Computed values

Task: estimate the HSE06+D3(BJ) result for a sheet of Ni3GaTe2 (two layers, turned 180°, Te over Te).
Answer: density of electronic states g(E) within roughly 0.2 eV on either side of the Fermi level 0.404 states/eV per atom

Q: What does SCAN+rVV10 give for orthorhombic MnCo3Ga2 (No. 65)?
A: The net spin moment is 0.9 Bohr magnetons per atom.

Task: estimate the DFT-HSE06 result for WC-type MoN.
Answer: ΔEf -0.3 eV/atom
In the lab, MoN (phase not stated) shows a formation enthalpy of -70 kJ/mol.

Q: What does PET-OMAD-S (machine-learned potential) give for rhombohedral Nb2Mo2C3 (No. 160) ((4+4) SL)?
A: The ΔEf is -0.3 eV/atom.

Q: What does rev-vdW-DF2 give for a two-dimensional crystal of GeSb2Se4 (remark: doubtful)?
A: The IP is 5.8 eV.

Task: estimate the DFT-PBEsol result for hexagonal NbRuCo (No. 194).
Answer: calculated band gap 0.0 eV

Task: estimate the DFT-PBEsol result for orthorhombic HfTiIr2 (No. 47) ((3+3) SL).
Answer: ΔEf -0.9 eV/atom

Q: What does rev-vdW-DF2 give for trigonal Ir2TeSeF2 (No. 156) ((1+1) SL)?
A: The orientationally averaged effective hole mass (harmonic average) is 0.525 m_e.

Q: What does DFT-r2SCAN give for Sc6BC (P2/m) (1 + 1 superlattice)?
A: The ΔEf is -0.2 eV/atom.

Task: estimate the DFT-r2SCAN result for tetragonal Rh8CuNi (No. 123) ((1+1) SL).
Answer: density of electronic states g(E) within roughly 0.4 eV on either side of the Fermi level 1.363 states/eV per atom

Task: estimate the HSE06+D3(BJ) result for a sheet of Ti2PSe2 (two layers, turned 180°, Se over P).
Answer: vacuum work function 5.4 eV

Q: What does DFT-PBEsol give for MnPdAl2 (P4/mmm)?
A: The lattice constant a is 2.825 Å, the cell length c is 6.696 Å, the D_calc is 6.693 g/cm^3, the average nearest-neighbour interatomic distance is 2.587 Å and the average distance from Pd to its 12 nearest neighbors is 2.706 Å.